Formula; Symmetry; Case; Theory; Remark; Formation energy [eV]
Nb3TaS4Se4; P3m1; neutral Nb vacancy (VNb) (site 1 of 3), 36-atom simulation cell, with respect to the elemental phases; r2SCAN+D3(BJ)-ATM; doubtful: it includes the strain energy of another functional's geometry; 5.48
delta-MoN; P63mc; neutral C interstitial, 32-atom cell, Mo-rich; PBE; -; 3.62
CdSnGe2Te2; R3m; neutral Sn-on-Te antisite (next to 3 Cd), 24-atom cell, from the pure elements; PET-OMAD-S (machine-learned potential); doubtful: it includes the strain energy of another functional's geometry; 0.86
Ge2SSe3; -; neutral Se vacancy (site 1 of 3) in a sheet, 36-atom cell, from the pure elements; PBEsol; -; 0.21
epsilon-dititanium nitride; P42/mnm; neutral N vacancy (VN), in the titanium-rich limit, using a cell of 24 atoms; PBE; -; 0.25
epsilon-ZrH2; I4/mmm; neutral H interstitial, 24-atom cell, H-rich; optB86b-vdW; doubtful: it includes the strain energy of another functional's geometry; 0.40
Hf2Zr2C3N; R3m; neutral C-on-N antisite, 32-atom cell, from the pure elements; PET-MAD-S 1.6 (machine-learned potential); -; 1.98
Cd3ZnBe2Te6; P1; neutral Zn antisite on the Cd site (ZnCd) (site 1 of 3), 36-atom simulation cell, with respect to the elemental phases; MACE-MPA-0 (machine-learned potential); -; -0.05
Al2GaInN4; P-42m; neutral In vacancy (VIn), 64-atom simulation cell, with respect to the elemental phases; r2SCAN+rVV10; doubtful: it includes the strain energy of another functional's geometry; 5.96
GaFeLuO4; R3m; neutral Ga antisite on the Lu site (GaLu), 28-atom simulation cell, with respect to the elemental phases; PBE; -; 5.23
PdFeV2; P4/mmm; neutral Fe vacancy (Vac_Fe), 32-atom simulation cell, with respect to the elemental phases; PW91; doubtful: it includes the strain energy of another functional's geometry; 2.12
Ti3CN2; P-3m1; neutral C vacancy (VC), 24-atom simulation cell, with respect to the elemental phases; PET-OMAD-S (machine-learned potential); -; 1.20